Computed values

Q: What does r2SCAN give for Cu₂Zn₄Al (space group Cmmm)?
A: The average net Bader charge per Cu atom is -0.49 e, the average net Bader charge per Zn atom is 0.01 e and the average net Bader charge per Al atom is 0.95 e.

Q: What does r2SCAN give for Ca₂MgZn₁₆ (space group R3m)?
A: The average net Bader charge per Ca atom is 1.35 e, the average net Bader charge per Mg atom is 1.52 e and the average net Bader charge per Zn atom is -0.26 e.

Task: estimate the r2SCAN result for Ti3TaSn2C2 (space group P3m1).
Answer: average net Bader charge per Ti atom 1.49 e, average net Bader charge per Ta atom 1.32 e, average net Bader charge per Sn atom -0.82 e and average net Bader charge per C atom -2.08 e

Q: What does r2SCAN+rVV10 give for KNdS₂ (space group R3̄m)?
A: The average net Bader charge per K atom is 0.81 e, the average net Bader charge per Nd atom is 1.96 e and the average net Bader charge per S atom is -1.38 e.